1. Si2CSn (Ama2, orthorhombic): DFT (PBEsol) near-Fermi-level density of states (DOS, window half-width ≈ 0.4 eV) 0.301 states/eV per atom, max. Γ phonon freq. (computed cell) 715.2 cm⁻¹